rev-vdW-DF2 gives solid C8H24N4O4Si (SMILES CN(C)O[Si](ON(C)C)(ON(C)C)ON(C)C) (molecular crystal, space group P21/c, 4 formula units per primitive cell) a mean r(Si–O) of 1.663 angstrom, a shortest intermolecular nitrogen–hydrogen contact distance of 2.47 angstrom, a nearest N–N distance between neighbouring molecules of 3.15 angstrom and a nearest C–C distance between neighbouring molecules of 3.38 angstrom.